Formula	System	Functional	Remark	Highest occupied level relative to that of the polar Pca2_1 phase, aligned at the anions [eV]	CBO with respect to the polar Pca21 phase, aligned at the anions [eV]
monoclinic (P21/c) ZrO2 with Al on 6.25% and Si on 3.12% of cation sites and compensating vacancies on 1.56% of O sites	stress-free, one quasi-random Zr29Al2SiO63 cell	HSE06 on r²SCAN+rVV10 geometries	not checked against measurements; the polar phase is strongly distorted; the monoclinic phase is strongly distorted	0.03	0.16